Simulation summary

[r2SCAN+rVV10] cubic ZnSe(111)A with a tetragonal Ti₄O₅(100) overlayer (remark: this method failed a lab check: work of separation): work of separation = 1.54 J/m²